Computed values

Within r2SCAN+rVV10 on rescaled r2SCAN geometries, the bound H–vacancy pair, with the vacancy on the Si site, in tungsten disilicide (WSi2) (I4/mmm, no. 139) (H with 1 W and 4 Si neighbors, including Si vacancy formation, chemical potentials from gaseous H2 for H and the pure element for Si) (remark: not checked against measurements; vacancy energies converge slowly with the cell's size in this crystal) is found to have a solution energy without ZPE correction of 1.71 eV and a ZPE-corrected solution energy (ZPE from r2SCAN) of 1.73 eV. the reaction MoHCp(CO)3* + O* → MoH(cyclo[CCHCHCHCH])(CO)3* + OH* on Mo(110) precovered with 11.4 O per nm² (surface cell area 1.75 nm²) was studied in rev-vdW-DF2 (remark: this method missed its lab check on clean surfaces' barriers; the layer has a lower arrangement that the search missed; the barrier may be far too high, as the path may not begin at the reactant's lowest pose; the layer rearranges into a higher form than its reference, and a lower one may exist; the clean surface's cell may differ in width), where its coverage-induced shift of the transition-state energy from its clean-surface value, both relative to the gas phase equals 2.81 eV. Within HISS, O_i near the a-Al2O3/a-InGaZnO4 interface (0.5 Å into the amorphous InGaZnO4 from interface 2, bonded to 1 O + 1 Zn at charge +2, bonded to 1 Al + 2 In + 1 Zn at charge -2, Fermi level at the VBM of amorphous InGaZnO4, against O2 molecules) (remark: one site in one model; not converged with the cell's size; its depth differs with its charge; not checked against measurements) is found to have a defect formation energy in charge state -1 of 3.46 eV. A Ga atom (bonded to 4 O; 2.81 Å from the defect) at an O vacancy holding one H (charge +1; as H on metal; the missing O was bonded to 2 Ga and 1 Zn; nearest metals Ga at 1.6 Å, Zn at 2.3 Å, Ga at 2.8 Å, Ga at 2.8 Å and Ga at 3.2 Å) in a-Ga-Zn-O (cation ratio Ga:Zn = 5:1) was studied in HSE06 on r2SCAN geometries (remark: such values missed their lab check; a learned potential made the glass), where its C_Q (e²qQ/h) of ⁷¹Ga equals 30.0 MHz. The band of the rock of NH2 bonded to Si (mixed with the Si-N stretch of NH2 bonded to Si; one mode per cell) at the reacting site after the step N-MoCl4* + NH3 → N-MoCl3(NH2)* + HCl (earlier: MoCl5 binds at N-H and loses Cl as HCl; one surface proton had also moved) on (0001) surface of β-Si3N4 bearing 6.0 NH2 and 6.0 NH per square nanometer (cell area 1.5 nm²) was studied in r2SCAN+rVV10 (remark: not checked against measurements; the product may have lower forms), where its surface-normal component of the infrared intensity per cell equals 12 km/mol. Zn diffusion along the coincidence interface of Cu(111) with bcc Ta(110) (surface cell ratio 14:10, misorientation 10.2°, Ta strain ε1 = 3.1%, ε2 = -2.7%) was studied in DFT (PBEsol) (remark: the same calculation in r2SCAN missed its lab check; an idealized interface), where its Q along [-101] (formation + migration) equals 1.77 eV, its Q along [1-21] (formation + migration) equals 1.77 eV, its minimum activation energy over directions, referenced to bulk diffusion equals -0.24 eV and its lowest grain-boundary diffusion activation energy relative to bulk, including the segregation energy equals -0.30 eV. the H in-diffusion saddle point for the mixed Si–Ti termination of TiSi(210) (axes b < c < a, the most weakly bound atom of an adsorbed layer of 10.3 H atoms/nm² (10 per cell), with the others left on the surface, between its most stable site on the surface and that up to 2.15 Å deep) was studied in rev-vdW-DF2 (remark: the saddle leads to a state with another adatom moved), where its H local-mode frequency, lower of two normal to the migration path, host frozen equals 1375 cm⁻¹ and its upper transverse-mode frequency of hydrogen in the rigid-lattice approximation equals 1763 cm⁻¹. Within ωB97M-V/SMD//B3LYP-D4, the aqueous reaction H14F2Si10 (SMILES F[Si]1(F)[SiH]2[SiH2][SiH]3[SiH2][SiH]([SiH2]2)[SiH2][SiH]1[SiH2]3) + HOCl → HCl + H14F2OSi10 (SMILES F[Si]1(F)O[SiH]2[SiH2][SiH]3[SiH2][SiH]([SiH2]2)[SiH2][SiH]1[SiH2]3) (undissociated species, c = 1 mol/L, pure H2O as implicit solvent only) (remark: checked against only a few measurements) is found to have a free-energy change ΔG from reactants to products at 25 °C of -434.1 kJ mol⁻¹ and a ΔE_elec of reaction of -440.5 kJ mol⁻¹.